DFT results

crystal, system, theory, remark, interaction energy ΔE_int at 0.35 Å [eV], interaction energy ΔE_int at 0.4 Å [eV], interaction energy ΔE_int at 0.45 Å [eV], interaction energy ΔE_int at 0.5 Å [eV], interaction energy ΔE_int at 0.6 Å [eV], interaction energy ΔE_int at 0.7 Å [eV]
an isolated pair of neutral Ni and Tl atoms, "lowest electronic state found, relative to the separate atoms", scalar-relativistic LDA, not checked against measurements, 7974.5, 5442.8, 3843.6, 2769.5, 1464.6, 809.6